Simulation summary

r2SCAN predicts that an O atom (of a hydroxyl; neighbours Zn at 2.06 Å (which has 4 O), In at 2.11 Å (5 O), Zn at 2.26 Å (5 O); H at 0.978 Å; 0.98 Å from the defect) at interstitial H (charge +1; as a hydroxyl; nearest metals Zn at 2.2 Å, Ga at 2.4 Å, Zn at 2.6 Å, Zn at 2.7 Å and In at 2.7 Å) in InGaZnO4 (amorphous, quench rate = 270 K/ps) (remark: not checked against measurements; a learned potential made the glass; without the cell's charged background, about 0.2 eV higher per unit of positive charge; with the core hole its sign may differ) has an initial-state contribution to the O 1s binding energy shift from the average over O atoms in the defect-free film of 0.66 eV and a change in the atom's initial-state O 1s binding energy on introducing the defect of 0.81 eV.

B3LYP-D4/C-PCM gives the aqueous cleavage of the Ga-O bond of Ga(OH)2(H2O)-OGa(OH)2(H2O) (a cluster model of Ga2O3) by HBr (3 further explicit waters, etchant at 1 mol/L, its parts already together, a path on which the metal first binds the new group) (remark: this method missed its lab check; the metal has fewer neighbors than in many solids, so may react far more easily than its film; the metal may hold too few waters; ωB97M-V's barriers on metals are below measured ones; forms with a further bridge, which can be much lower, were left out) a Gibbs free energy rise ΔG (25 °C, between the two barrier-defining points of ωB97M-V) of 43.2 kJ/mol.

a collision-limit estimate on ωB97M(2)//PBE0-D3(BJ) gives the gas-phase reaction Co(C2H4)(CO)2(NO) → Co(CO)2(NO) + C2H4 (remark: not checked against measurements; the functionals disagree widely; far from the other functionals) a log10(k∞,max/s⁻¹) at 200 °C of -3.5, a log10(k∞,max/s⁻¹) at 300 °C of 0.4 and a log10(k∞,max/s⁻¹) at 400 °C of 3.0.

r²SCAN+rVV10//PBE0-D3(BJ) predicts that the gas-phase reaction AlBr2I → AlBrI + Br (remark: not checked against measurements) has a ΔH_298K of reaction of 396.3 kJ/mol.

optB88-vdW//r²SCAN+rVV10 gives the reaction O-H* + HfCp2Cl2 → O-Hf(C5H5)Cl2* + CpH (HfCp2Cl2 = dichlorobis(cyclopentadienyl)hafnium) at a full inhibitor layer of acetic acid (bound by AcOH + OH* → C2H3O2* + H2O; 3.4 per nm²) on a-SiO2 slab with 4.1 surface OH per nm² (supercell area of 1.45 nm²) (remark: not checked against measurements; one patch of a glass that a learned potential made; the slab has a lower form) a ΔE_r for non-interacting reactants going to non-interacting products of -0.42 eV.

r²SCAN+rVV10 gives the reaction [C2H5O]* + Ru(PhEt)(Et-chd) → [C2H5O]Ru(PhEt)* + Et-chd (Ru(PhEt)(Et-chd) = (1-ethyl-1,4-cyclohexadiene)(ethylbenzene)ruthenium) at a full inhibitor layer of ethanol (bound by EtOH → C2H5O* + ½ H2; 5.7 per nm²) on bare Ru(0001) (1.57 nm² cell) (remark: not checked against measurements) a ΔE_r for non-interacting reactants going to non-interacting products of 2.40 eV.

rev-vdW-DF2 predicts that the reaction cyclo[CH2CH2CH2CH2CHCH]* → cyclo[CH2CH2CH2CHCHCH]* + H* on Al-terminated Al3Ti(110) (remark: not checked against measurements) has a reaction energy relative to isolated adsorbed species, without coadsorbate interactions of 0.15 eV.

HSE06 ΔSCF on r²SCAN+rVV10 geometries gives an O atom (bonded to H and C, and to Hf of the surface; donating an H bond to O) of intact adsorbed MeOH on hydroxylated monoclinic HfO2(-111), with 2.3 terminal OH and 2.3 bridging OH per nm² (coverage 0.76 per nm²) (remark: its lab check passed, but had no case like this) an O 1s core-electron binding energy (CEBE) from the adsorbate-free substrate's vacuum level on a scale anchored to one measured line of 538.00 eV and a ΔBE(O 1s) vs. the substrate peak of 2.80 eV.

r2SCAN gives a free-standing 0.89 nm thick (100) film of Cu [Fm-3m] (5 atomic layers, 300 K, current along [001]) (remark: not checked against measurements) a G_ball/W (ΔE_F = -0.2 eV) of 10.9 G₀/nm, a G_ball/W (ΔE_F = -0.1 eV) of 11.3 G₀/nm, a G_ball/W (ΔE_F = +0.1 eV) of 12.4 G₀/nm and a G_ball/W (ΔE_F = +0.2 eV) of 12.9 G₀/nm.

r²SCAN+rVV10 predicts that the reaction SiH3Cl(g) → SiH3* + Cl* (dissociative adsorption; the two halves go to facing atoms of two dimer rows) at whichever two nearby dimer atoms give the lowest path (bare Si and bare Si) on 2×1 reconstruction of the clean Si(001) surface (surface supercell of 2.36 nm²) (remark: not checked against measurements) has a reactant adsorption energy (negative if bound) of -0.48 eV and a reaction energy for the lowest-energy site found, from separated reactants to product of -2.33 eV.

rev-vdW-DF2 gives CCCC* + C2* formation from open-chain C6* on the Ir(211) slab (chain-C6: a chain of bare carbon atoms) (remark: not checked against measurements) a reaction energy relative to isolated adsorbed species, without coadsorbate interactions of -0.86 eV.

HSE06-D3(BJ)//r²SCAN+rVV10 gives the reaction SiH4(g) → SiH3* + H* (dissociative adsorption) at the two atoms of one dimer (bare Si and bare Si) on clean Si(001)-2x1, one Sn in the nearest non-bonded like site of the top layer (surface supercell of 2.36 nm²) (remark: not checked against measurements) a reactant adsorption energy (negative if bound) of -0.48 eV and a ΔE_rxn from the separated reactants to the product of -2.28 eV.